Calculated properties

Formula, Space group, Functional, Remark, Formation energy from the elements [eV atom⁻¹], experiment
Co4Pt4NiRh5, Pm, BEEF-vdW, doubtful: it includes the strain energy of another functional's geometry, 0.07, -
Mn1 Pd5, C2/m, PBEsol, not the ground state, -0.12, -
dicopper oxide (Cu2O), P43212, vdW-DF2, doubtful: it includes the strain energy of another functional's geometry, -0.40, "Cu2O (cuprite, Pn-3m): formation enthalpy -168.6 kJ/mol (298 K)"
Se4 Zr5, I4/m, r2SCAN, -, -1.29, -
Al1 Ca2 Zn3, P63/mmc, LDA, doubtful: it includes the strain energy of another functional's geometry, -0.30, -
Rh2P2SeS, P21, BEEF-vdW, -, -0.63, -
C2 Ga1 Hf4 In1, C2/m, PET-OMat-S (machine-learned potential), -, -0.75, -
Bi1 La3 O3, C2/m, r2SCAN, -, -3.03, -